DFT results

Calculations on Cd substituting for Mn in BaMnNiP2 [I-4m2] (1 in 5) with PBEsol yield a DOS within ~0.4 eV of EF of 0.647 states/eV per atom.
With PBEsol, we obtain for Ga2Pt5Y [Fmmm] a volume of 16 Å^3/atom.